Calculations on clausthalite (lead selenide) (+5.4% shear deformation between [001] and [110]) with DFT-LDA (remark: without LO-TO splitting) yield a maximum zone-center phonon frequency (no LO-TO splitting) of 54 cm⁻¹. When unstrained PbSe (rock-salt, Fm-3m) is measured, the zone-centre TO phonon is 5.5 meV.
With rVV10, we obtain for SnSb2S2Te2 (R3m, rhombohedral) (+2.4% strain along [1-100], no Poisson relaxation) (remark: without LO-TO splitting) a maximum zone-center phonon frequency (no LO-TO splitting) of 220 cm⁻¹.